delafossite InCuO2 in R-3m, No. 166
functional: DFT (r2SCAN)
total (electronic + ionic) dielectric constant: 8.2